compound; symmetry; functional; result
IrRu5Tc2; Amm2, no. 38; DFT-r2SCAN; "mean Bader atomic volume of technetium 12.9 Å3; mean Bader atomic volume of ruthenium 13.6 Å3; mean Bader atomic volume of iridium 15.7 Å3"
TiLa2BaN4; Cmcm, no. 63; DFT-r2SCAN; "mean Bader atomic volume of barium 26.2 Å3; mean Bader atomic volume of lanthanum 20.0 Å3; mean Bader atomic volume of titanium 8.9 Å3; mean Bader atomic volume of nitrogen 17.8 Å3"
MgGa6Al; P4/mmm; DFT-r2SCAN; "mean Bader atomic volume of magnesium 8.5 Å3; mean Bader atomic volume of gallium 21.9 Å3; mean Bader atomic volume of aluminum 11.8 Å3"
ZnSr2Te3; Pnma, no. 62; r2SCAN+rVV10; "mean Bader atomic volume of strontium 20.8 Å3; mean Bader atomic volume of zinc 16.1 Å3; mean Bader atomic volume of tellurium 45.6 Å3"